Simulation summary

La4Ag2PbGa in R-3m
functional: AM05
remark: doubtful: it includes the strain energy of another functional's geometry
formation enthalpy: -0.38 eV atom⁻¹

Cl2 I1 Li1 in P63/mmc, no. 194
functional: MACE-MPA-0 (machine-learned potential)
formation enthalpy: -1.09 eV atom⁻¹

As4 Be1 Ge2 Sn1 in I-42m, no. 121
functional: DFT (r2SCAN)
formation enthalpy: 0.02 eV atom⁻¹

Co3 In1 Sc2 in P63/mmc, no. 194
functional: hybrid DFT (HSE06)
formation enthalpy: -0.39 eV atom⁻¹

La1 O6 Sn2 Ta1 in R-3, no. 148
functional: AM05
formation enthalpy: -2.25 eV atom⁻¹

Ag2 Pb1 S4 Sn1 in I222, no. 23
functional: AM05
remark: doubtful: it relaxed to a cell whose proportions differ from the given one's by over 8%
formation enthalpy: -0.27 eV atom⁻¹

Al3 O2 Y6 in I4/mmm, no. 139
functional: DFT-PBEsol
formation enthalpy: -1.25 eV atom⁻¹

TaVO4 in Pmc21
functional: DFT (LDA)
remark: doubtful: it includes the strain energy of another functional's geometry
formation enthalpy: -2.83 eV atom⁻¹

Cu1 In3 Sc2 in P3m1, no. 156
functional: r2SCAN+D3(BJ)-ATM
formation enthalpy: -0.43 eV atom⁻¹

Al2 La1 O6 Y1 in R32, no. 155
functional: DFT (LDA)
formation enthalpy: -3.69 eV atom⁻¹

Co1 Ir1 Nb2 Si2 in P-4m2, no. 115
functional: optB88-vdW
remark: doubtful: it includes the strain energy of another functional's geometry
formation enthalpy: -0.61 eV atom⁻¹

Co4 Mn2 Pd1 in R3m, no. 160
functional: MACE-MPA-0 (machine-learned potential)
formation enthalpy: 0.11 eV atom⁻¹